rhombohedral AlIn$_{2}$GaO$_{6}$ in R3 was studied in PBE, where its mean electron mass equals 0.24 m_e.
Within LDA, InAl3As2Sb2 in Pmm2 is found to have a mean electron mass of 0.10 m_e.
Within PBE, orthorhombic Al$_{7}$GaP$_{2}$As$_{6}$ in Imm2 is found to have a mean electron mass of 0.21 m_e.
Na3LiC2O6 in Cm was studied in r²SCAN, where its mean electron mass equals 0.66 m_e.